Calculated properties

Task: estimate the r²SCAN ΔSCF result for an In atom (with a share of the trapped electrons; neighbours O at 2.10, 2.19 and 2.23 Å; nearest metal Zn at 2.65 Å; 2.6 Å from the defect) at interstitial H (charge -1; as a hydroxyl; nearest metals Ga at 2.4 Å, In at 2.6 Å, In at 2.6 Å, Zn at 3.0 Å and Ga at 3.2 Å) in amorphous InGaZnO4 (cooled at 270 K/ps) (remark: not checked against measurements; a learned potential made the glass; it may ionize in a larger cell; metals trap two of the electrons, and in HSE06 such forms are almost never as stable as charge +1; includes a lasting rearrangement of the glass; without the cell's charged background, about 0.2 eV higher per unit of positive charge).
Answer: ΔEB(In 3d) with respect to the pristine-film In average -0.74 eV

Task: estimate the LAK ΔSCF on r²SCAN geometries result for an In atom (neighbours O at 2.13, 2.19, 2.20 and 2.30 Å; H at 1.77 Å; nearest metal Ga at 2.92 Å; 1.77 Å from the defect) at an O vacancy holding one H (charge -1; as H on metal; the missing O was bonded to 2 In and 1 Zn; nearest metals In at 2.0 Å, Zn at 2.3 Å, In at 2.5 Å, Ga at 2.8 Å and Ga at 3.4 Å) in amorphous InGaZnO_x (In/Ga/Zn molar ratio 3/2/1) (remark: not checked against measurements; a learned potential made the glass; it may ionize in a larger cell; metals trap two of the electrons, and in HSE06 such forms are almost never as stable as charge +1; without the cell's charged background, about 0.2 eV higher per unit of positive charge).
Answer: ΔEB(In 3d) with respect to the pristine-film In average 0.55 eV

Q: What does r²SCAN ΔSCF give for an In atom (neighbours O at 2.06, 2.12, 2.14, 2.14 and 2.17 Å; nearest metal Ga at 2.87 Å; 2.61 Å from the defect) at interstitial H (charge +1; as a hydroxyl; nearest metals Zn at 2.5 Å, In at 2.6 Å, In at 2.9 Å, In at 3.1 Å and Ga at 3.2 Å) in amorphous InGaZnO_x (In/Ga/Zn molar ratio 4/2/3) (remark: not checked against measurements; a learned potential made the glass; without the cell's charged background, about 0.2 eV higher per unit of positive charge)?
A: The ΔEB(In 3d) with respect to the pristine-film In average is 0.39 eV.

Task: estimate the PBEsol ΔSCF on r²SCAN geometries result for a nearest-neighbor Oᵢ–Hf_In pair in cubic diindium trioxide (charge -1, on the In site with 6 O at 2.13 to 2.23 Å, atom: In with 7 O at 2.14 to 2.59 Å, 2.1 Å from the defect) (remark: such values missed their lab check, which had only other elements).
Answer: In 3d BE shift referenced to the same crystallographic site in the pristine host -0.54 eV and In 3d core-level binding energy shift relative to the average over In sites in the perfect crystal -0.53 eV

Task: estimate the HSE06 ΔSCF on r²SCAN geometries result for an In atom (with a share of the trapped electrons; neighbours O at 2.15, 2.20, 2.31 and 2.42 Å; nearest metal In at 2.81 Å; 1.83 Å from the defect) at an O vacancy (charge 0; the missing O was bonded to 2 In and 2 Zn; nearest metals In at 1.3 Å, In at 1.8 Å, Zn at 2.3 Å, Zn at 2.7 Å and Ga at 3.5 Å) in amorphous InGaZnO_x (In/Ga/Zn molar ratio 2/1/1) (remark: not checked against measurements; a learned potential made the glass; includes a lasting rearrangement of the glass).
Answer: ΔEB(In 3d) with respect to the pristine-film In average 0.13 eV

Q: What does LAK ΔSCF on r²SCAN geometries give for an In atom (with a share of the trapped electrons; neighbours O at 2.10, 2.17, 2.40 and 2.64 Å; nearest metal In at 3.02 Å; 4.35 Å from the defect) at interstitial H (charge -1; as a hydroxyl; nearest metals Ga at 2.4 Å, Ga at 2.4 Å, Ga at 2.6 Å, In at 2.9 Å and In at 3.1 Å) in amorphous In-Ga oxide (In:Ga = 1:1) (remark: not checked against measurements; a learned potential made the glass; it may ionize in a larger cell; metals trap two of the electrons, and in HSE06 such forms are almost never as stable as charge +1; includes a lasting rearrangement of the glass; without the cell's charged background, about 0.2 eV higher per unit of positive charge)?
A: The ΔEB(In 3d) with respect to the pristine-film In average is -0.56 eV.

Q: What does r²SCAN ΔSCF give for an In atom (with a share of the trapped electrons; neighbours O at 2.14, 2.24, 2.27 and 2.31 Å; nearest metal Zn at 2.80 Å; 2.67 Å from the defect) at interstitial H (charge -1; as a hydroxyl; nearest metals In at 2.3 Å, Zn at 2.4 Å, In at 2.5 Å, Zn at 2.5 Å and In at 2.7 Å) in amorphous In-Ga-Zn oxide (In:Ga:Zn = 4:1:1) (remark: not checked against measurements; a learned potential made the glass; it may ionize in a larger cell; metals trap two of the electrons, and in HSE06 such forms are almost never as stable as charge +1; without the cell's charged background, about 0.2 eV higher per unit of positive charge)?
A: The ΔEB(In 3d) with respect to the pristine-film In average is -0.64 eV.

Task: estimate the HSE06 ΔSCF on r²SCAN geometries result for an In atom (neighbours O at 2.11, 2.17, 2.17, 2.20 and 2.32 Å; H at 1.88 Å; nearest metal Ga at 3.11 Å; 1.88 Å from the defect) at interstitial H (charge -1; as H on metal; nearest metals In at 1.9 Å, In at 2.1 Å, Ga at 2.2 Å, Zn at 3.0 Å and Zn at 3.1 Å) in amorphous In-Ga-Zn oxide (In:Ga:Zn = 5:1:3) (remark: not checked against measurements; a learned potential made the glass; usually not the lowest form at this charge; without the cell's charged background, about 0.2 eV higher per unit of positive charge).
Answer: ΔEB(In 3d) with respect to the pristine-film In average -0.19 eV

Q: What does HSE06 ΔSCF on r²SCAN geometries give for an In atom (with a share of the trapped electrons; neighbours O at 2.14, 2.16, 2.21 and 2.36 Å; nearest metal In at 2.69 Å; 2.25 Å from the defect) at an O vacancy holding one H (charge -1; as H on metal; the missing O was bonded to 3 In; nearest metals In at 2.1 Å, In at 2.2 Å, In at 2.3 Å, In at 2.6 Å and In at 3.6 Å) in amorphous InGaZnO_x (In/Ga/Zn molar ratio 10/1/1) (remark: not checked against measurements; a learned potential made the glass; it may ionize in a larger cell; metals trap two of the electrons, and in HSE06 such forms are almost never as stable as charge +1; without the cell's charged background, about 0.2 eV higher per unit of positive charge)?
A: The ΔEB(In 3d) with respect to the pristine-film In average is -0.44 eV.

Task: estimate the HSE06 ΔSCF on r²SCAN geometries result for an In atom (neighbours O at 2.07, 2.09, 2.18 and 2.27 Å; H at 1.79 Å; nearest metal Ga at 3.04 Å; 1.79 Å from the defect) at interstitial H (charge -1; as H on metal; nearest metals In at 1.8 Å, In at 2.1 Å, Ga at 2.9 Å, In at 3.0 Å and Ga at 3.4 Å) in amorphous InGaZnO_x (In/Ga/Zn molar ratio 2/3/1) (remark: not checked against measurements; a learned potential made the glass; usually not the lowest form at this charge; without the cell's charged background, about 0.2 eV higher per unit of positive charge).
Answer: ΔEB(In 3d) with respect to the pristine-film In average -0.42 eV

Task: estimate the r²SCAN ΔSCF result for an In atom (neighbours O at 2.03, 2.08, 2.20 and 2.36 Å; H at 1.86 Å; nearest metal In at 3.09 Å; 1.86 Å from the defect) at an O vacancy holding two H (charge +2; as one H on metal and a hydroxyl; the missing O was bonded to 2 In and 2 Zn; nearest metals In at 2.0 Å, Zn at 2.2 Å, In at 2.4 Å, Zn at 2.7 Å and Zn at 3.1 Å) in amorphous In-Ga-Zn oxide (In:Ga:Zn = 3:1:1) (remark: not checked against measurements; a learned potential made the glass; without the cell's charged background, about 0.2 eV higher per unit of positive charge).
Answer: ΔEB(In 3d) with respect to the pristine-film In average 0.51 eV

Q: What does HSE06 ΔSCF give for an In atom (bonded to 5 O at 2.07 to 2.28 Å; 5.5 Å into the amorphous InGaZnO4 from the interface) in a stack of non-crystalline HfO₂ layer over a non-crystalline InGaZnO₄ underlayer (remark: atoms' shifts narrowly missed their lab check; one small model of the interface)?
A: The indium 3d binding energy minus its average over the interior of the amorphous InGaZnO₄ layer is 0.09 eV.

Q: What does LAK ΔSCF on r²SCAN geometries give for an In atom (neighbours O at 2.14, 2.15, 2.21, 2.24, 2.28 and 2.31 Å; nearest metal Zn at 3.14 Å; 2.59 Å from the defect) at interstitial H (charge +1; as a hydroxyl; nearest metals Zn at 2.5 Å, In at 2.6 Å, In at 2.6 Å, Zn at 2.6 Å and Zn at 2.9 Å) in amorphous In-Zn oxide (In:Zn = 1:1) (remark: not checked against measurements; a learned potential made the glass; includes a lasting rearrangement of the glass; without the cell's charged background, about 0.2 eV higher per unit of positive charge)?
A: The ΔEB(In 3d) with respect to the pristine-film In average is 0.43 eV.

Q: What does HSE06 ΔSCF on r²SCAN geometries give for an In atom (neighbours O at 2.01, 2.04, 2.22 and 2.51 Å; H at 1.89 Å; nearest metal In at 3.22 Å; 1.89 Å from the defect) at an O vacancy holding one H (charge +1; as H on metal; the missing O was bonded to 2 In and 2 Zn; nearest metals Zn at 2.0 Å, In at 2.2 Å, Zn at 2.2 Å, In at 2.3 Å and Ga at 3.7 Å) in amorphous InGaZnO_x (In/Ga/Zn molar ratio 5/1/6) (remark: not checked against measurements; a learned potential made the glass; without the cell's charged background, about 0.2 eV higher per unit of positive charge)?
A: The ΔEB(In 3d) with respect to the pristine-film In average is 0.25 eV.

Q: What does LAK ΔSCF on r²SCAN geometries give for an In atom (neighbours O at 2.05, 2.17, 2.19, 2.21 and 2.37 Å; H at 1.89 Å; nearest metal Ga at 3.11 Å; 1.89 Å from the defect) at an O vacancy holding two H (charge +2; as one H on metal and a hydroxyl; the missing O was bonded to 3 In and 1 Ga; nearest metals In at 2.1 Å, Ga at 2.1 Å, In at 2.4 Å, In at 2.6 Å and In at 3.3 Å) in amorphous In-Ga oxide (In:Ga = 2:1) (remark: not checked against measurements; a learned potential made the glass; without the cell's charged background, about 0.2 eV higher per unit of positive charge)?
A: The ΔEB(In 3d) with respect to the pristine-film In average is 0.11 eV.

Task: estimate the HSE06 ΔSCF on r²SCAN geometries result for a nearest-neighbor V_Si–In_Si pair in elemental silicon (Si) (charge +1, atom: In with 6 Si at 2.88 Å, part of the defect) (remark: such values missed their lab check, which had only other elements; one k-point can split like atoms by about 0.3 eV; less sure, as charge may have moved towards the hole).
Answer: In 3d core-level binding energy shift relative to substitutional In on the Si site in charge state -1 1.49 eV

Q: What does PBEsol ΔSCF on HSE06 geometries give for an In atom (bonded to 6 O at 2.07 to 2.46 Å; 3.1 Å from the defect's centre; 1.4 Å into the amorphous In3GaZn2O8 from the interface) at interstitial H (charge +1; 1.2 Å into the amorphous Al2O3 from the interface) in a stack of amorphous Al2O3 on amorphous In3GaZn2O8 (remark: atoms' shifts narrowly missed their lab check; one small model of the interface; includes a wider rearrangement of the stack)?
A: The change in the same atom's In 3d binding energy on introducing the defect is 0.34 eV, the In 3d ΔBE, initial-state part (with defect minus without, same atom) is 0.35 eV and the final-state contribution to the In 3d core-level shift relative to the same atom without the defect is -0.01 eV.

Task: estimate the LAK ΔSCF on r²SCAN geometries result for an In atom (neighbours O at 2.07, 2.14, 2.23, 2.25 and 2.30 Å; H at 1.77 Å; nearest metal In at 3.00 Å; 1.77 Å from the defect) at interstitial H (charge -1; as H on metal; nearest metals In at 1.8 Å, In at 2.2 Å, In at 2.5 Å, In at 3.0 Å and In at 3.1 Å) in amorphous oxide of In and Ga in the atomic ratio 3:1 (remark: not checked against measurements; a learned potential made the glass; usually not the lowest form at this charge; without the cell's charged background, about 0.2 eV higher per unit of positive charge).
Answer: ΔEB(In 3d) with respect to the pristine-film In average -0.55 eV

Task: estimate the HSE06 ΔSCF on r²SCAN geometries result for an In atom (neighbours O at 2.07, 2.08, 2.16, 2.41 and 2.61 Å; H at 1.92 Å; nearest metal Zn at 3.24 Å; 1.92 Å from the defect) at an O vacancy holding one H (charge +1; as H on metal; the missing O was bonded to 3 In; nearest metals In at 2.0 Å, In at 2.0 Å, In at 2.2 Å, Ga at 3.5 Å and Zn at 3.7 Å) in amorphous InGaZnO_x (In/Ga/Zn molar ratio 3/1/2) (remark: not checked against measurements; a learned potential made the glass; without the cell's charged background, about 0.2 eV higher per unit of positive charge).
Answer: ΔEB(In 3d) with respect to the pristine-film In average 0.35 eV

Q: What does LAK ΔSCF on r²SCAN geometries give for an In atom (with a share of the trapped electrons; neighbours O at 2.13, 2.25, 2.43 and 2.45 Å; nearest metal Zn at 2.62 Å; 3.02 Å from the defect) at interstitial H (charge -1; as a hydroxyl; nearest metals Ga at 2.4 Å, Zn at 2.5 Å, Zn at 2.5 Å, Ga at 2.8 Å and In at 3.0 Å) in amorphous In-Ga-Zn oxide (In:Ga:Zn = 1:4:1) (remark: not checked against measurements; a learned potential made the glass; it may ionize in a larger cell; metals trap two of the electrons, and in HSE06 such forms are almost never as stable as charge +1; without the cell's charged background, about 0.2 eV higher per unit of positive charge)?
A: The ΔEB(In 3d) with respect to the pristine-film In average is -0.86 eV.